Computed values

formula; space group; case; theory; remark; result
GaZn3La2Ge4; P-4m2; neutral missing lanthanum atom, 30-atom cell; r2SCAN+SOC; -; electronic DOS in a window of about ±0.4 eV centered on the Fermi energy 0.272 states/eV per atom
Co2HfSi2; I4/mmm; In substituting for Si, 1 in 10; BLYP; -; electronic DOS in a window of about ±0.4 eV centered on the Fermi energy 0.599 states/eV per atom
LaRb2CsF6; C2/m; (010) face, 14.0 Å film; vdW-DF3-opt1; -; conduction band minimum below the vacuum level 1.99 eV
Ca3Hf2TaN6; C2/m; (100) surface, 20.8 Å film; DFT-r2SCAN; doubtful; E_vac − E_F 1.66 eV
CoUAs2; P4/nmm; (100) face, 7.8 Å film; DFT (LDA); -; E_vac − E_F 4.28 eV
L21 SnNi2Nb; -; (110) face, 13.0 Å film; GAM; -; E_vac − E_F 4.33 eV
famatinite-type Cu3AsSe4; -; antimony substitutional on selenium, 1 in 16; DFT-PBEsol; -; substitutional energy 0.80 eV
Nb3VN4; P3m1; neutral Nb vacancy (site 3 of 3), 32-atom cell; HISS; -; electronic DOS in a window of about ±0.4 eV centered on the Fermi energy 0.280 states/eV per atom
CsK2Au2; Cmc21; (100) surface, 10.3 Å film; r2SCAN+SOC; -; theoretical E_g 0.00 eV
Ga3InZn2Mg12; P-6; -; DFT (LDA); -; atomic volume 19.1 Å3/atom
Ru3IrNiAl5; P4mm; -; DFT-PBEsol; -; electronic DOS in a window of about ±0.4 eV centered on the Fermi energy 0.503 states/eV per atom
PdZrSi; Pnma; neutral missing zirconium atom, 24-atom cell, from the pure elements; DFT-r2SCAN; -; formation enthalpy 4.34 eV
Co4Se4BrCl3; P1; -; DFT (LDA); doubtful: it includes the strain energy of another functional's geometry; energy of mixing ΔE_mix (reference states: CoSeBr and CoSeCl, both in space group C2/m) 2.789 meV per atom
Chevrel-phase Mo6NaSe8; -; neutral missing molybdenum atom, 30-atom cell; DFT-r2SCAN; -; "average outward displacement of the defect's nearest neighbors -0.036 Å; largest displacement of a host atom 0.432 Å"
InAu2Mg3; P4/mmm; (101) face, 9.5 Å film; DFT-r2SCAN; doubtful; electronic DOS in a window of about ±0.2 eV centered on the Fermi energy 0.310 states/eV per atom
SnPb2SSe2; Imm2; (100) face, 8.5 Å film; vdW-DF; -; ionization energy 4.35 eV